DFT results

Calculations on Hg$_{3}$S$_{2}$Te [P6$_{3}$mc] with Stillinger-Weber (force field) yield an incompressibility of 56 GPa. With PET-MAD-S 1.6 (machine-learned potential), we obtain for ordered Ge$_{0.7}$Sn$_{0.3}$ [Imm2] an incompressibility of 53 GPa.